At the level of a mean-field microkinetic model on optB88-vdW//rev-vdW-DF2 (worse than guessing on published processes), thermal ALD of PtSi on Si-terminated PtSi(011) (axes b < a < c) from Pt(CH3)2(cod), then Si3H8 (doses: 10 Pa for 2 s then 100 Pa for 10 s, with 5 s purges, cod: 1,5-cyclooctadiene) (remark: this model missed its lab check; growth from the precursor alone may be false; the model has no sink for the precursor's carbon, so any that stays limits growth; saturation is unsure, as dense layers rebuild the surface; no growth of PtSi; that may be false, as this functional puts deposition too far uphill) shows a net Pt growth per cycle (200 °C) of 0.00 atoms/nm² and a net Si growth per cycle (200 °C) of 0.00 atoms/nm².